Simulation summary

compound & space group & theory & result \\
\hline
CuPt$_{2}$Mo & #47 & EAM (force field) & polycrystalline shear modulus in the Voigt-Reuss-Hill approximation 55.01 GPa; Young's modulus E in the Hill approximation 151.6 GPa; Poisson's ratio (Hill) 0.378; polycrystalline longitudinal elastic wave velocity v$_{l}$ 4.194 km s⁻¹; v$_{t}$ (polycrystal) 1.858 km s⁻¹; Debye temperature from elastic constants 257.1 K \\
Al5P3As2 & Imm2 & PET-MAD-S 1.6+D3(BJ) (machine-learned potential) & polycrystalline shear modulus in the Voigt-Reuss-Hill approximation 44.89 GPa; Young's modulus E in the Hill approximation 112.7 GPa; Poisson's ratio (Hill) 0.256; Vickers hardness (empirical model) 6.778 GPa; polycrystalline longitudinal elastic wave velocity v$_{l}$ 6.788 km s⁻¹; v$_{t}$ (polycrystal) 3.890 km s⁻¹ \\
Mg$_{3}$CdTe$_{4}$ & #25 & PET-OMat-S (machine-learned potential) & polycrystalline shear modulus in the Voigt-Reuss-Hill approximation 10.64 GPa; Young's modulus E in the Hill approximation 28.85 GPa; Poisson's ratio (Hill) 0.356; polycrystalline longitudinal elastic wave velocity v$_{l}$ 3.399 km s⁻¹; v$_{t}$ (polycrystal) 1.605 km s⁻¹; Debye temperature from elastic constants 164.4 K \\
Ga$_{3}$IrLa & #107 & MACE-MPA-0 (machine-learned potential) & polycrystalline shear modulus in the Voigt-Reuss-Hill approximation 26.44 GPa; Young's modulus E in the Hill approximation 70.98 GPa; c$_{11}$ 101.7 GPa; c$_{12}$ 39.72 GPa; c$_{13}$ 75.63 GPa; c$_{33}$ 130.5 GPa \\